First-principles data

| formula | symmetry | case | functional | remark | result |
|---|---|---|---|---|---|
| antipolar orthorhombic (Pbca) Hf0.5Zr0.5O2 with Y on 6.25% of the cation sites and W on 3.12% of the cation sites | - | stress-free, one quasi-random Zr15Hf14Y2WO64 cell | HSE06 on r2SCAN+rVV10 geometries | not checked against measurements | E − E_Pca2_1 -9.4 meV per formula unit |
| gaseous MoO2H(iPr-amd)⁺ | - | doublet, rearranged, cation of: (N,N'-diisopropylacetamidinato)hydridodioxomolybdenum | ωB97X-D3(BJ) | - | ZPE 7.169 eV |
| Co(CO)$_{2}$(NO)(a) → Co(CO)$_{2}$(a) + NO(a) on the cobalt (0001) surface | - | - | RPBE//rev-vdW-DF2 | this method puts whole depositions too far uphill; a ligand is bound by another atom than usual | reaction energy at infinite separation of the adsorbed species -0.38 eV |
| α-quartz SiO2(10-10) with 7.6 vicinal silanols per nm² | - | etch step (*O)SiF3 + HCl(g) → *OH + SiClF3(g) (HCl breaking the last Si-O back bond; once the site has reacted with 2 HF), 1.31 nm² cell | HSE06-D3(BJ)//r2SCAN+rVV10 with a ωB97M-V cluster correction | r2SCAN+rVV10 missed its lab check on barriers; a higher saddle may lie on the way | E$_{a}$ (from the adsorbed state) 1.42 eV; transition-state energy relative to the separated reactants 1.03 eV; activation energy of the reverse reaction starting from the adsorbed products 1.01 eV |
| H transport along the (11-23)/[1-100] symmetric tilt grain boundary in hexagonal close-packed Ru | - | - | RPBE | the same calculation in r2SCAN missed its lab check | E$_{m}$ of interstitial H along [1-100] 0.27 eV; E$_{m}$ of interstitial H along [11-2-2] 0.48 eV |
| Ir | Fm-3m | randomly distributed substitutional I on Ir sites, 2.9 defects per 100 lattice sites | DFT-PBEsol | - | electronic density of states at the Fermi energy, N(E$_{F}$) 0.91 states/(eV atom) |
| C | Fd-3m | Ge on C's site, neutral | HSE06 (partly with r2SCAN force constants) + T-matrix | not checked against measurements | lowest phonon scattering resonance frequency (sharp or broad) from phase-shift analysis 8.9 THz |
| Hf$_{0.5}$Zr$_{0.5}$O$_{2}$:(Ca,W) in the polar Pca2₁ phase, on 3.12% and 3.12% of cation sites respectively | - | 0 GPa, Hf$_{15}$Zr$_{15}$CaWO$_{64}$ quasirandom supercell, single configuration | DFT-r2SCAN | not checked against measurements | mean electronic dielectric constant 4.90 |